Calculations on a W atom occupying a Mo lattice site (site 3 of 4) in TaMo4Se10 [P1, triclinic] (1 in 8) with rVV10 yield a substitution energy of 0.40 eV. Calculations on a Cd atom occupying an Ag lattice site in AuAgF5 [C2/c, monoclinic] (1 in 4) with r²SCAN+D3(BJ) yield a substitution energy of -3.52 eV. With TM, we obtain for a Te atom occupying a Br lattice site in PdSe6Br2 [P-1, triclinic] (1 in 6) (remark: doubtful: it includes the strain energy of another functional's geometry) a substitution energy of 1.03 eV. Calculations on a (10-10)-oriented Sc2SiSe surface [R-3m, rhombohedral] (10.9 Å film) with PET-OMat-S (machine-learned potential) yield a surface energy of 1.42 J/m². Calculations on the (010) surface of Sn5BiSe6 [C2/m] (12.4 Å film) with r²SCAN+SOC yield a work function of 3.90 eV. With GGA-PBEsol, we obtain for Sc substituting for Pd in L12 FePd3 [Pm-3m] (1 in 24) a lattice constant a of 3.836 Å, a mean distance from the doped site to its 12 nearest neighbours of 2.738 Å and a change in volume per atom of 0.815 %. With GGA-PBEsol, we obtain for TiPtAu [I4mm, tetragonal] a volume of 15.8 Å³ per atom. With PET-MAD-S 1.6 (machine-learned potential), we obtain for a neutral Ra vacancy in Ra2ZnBi2 [C2/c, monoclinic] (30-atom cell, from the pure elements) a formation energy of 3.14 eV.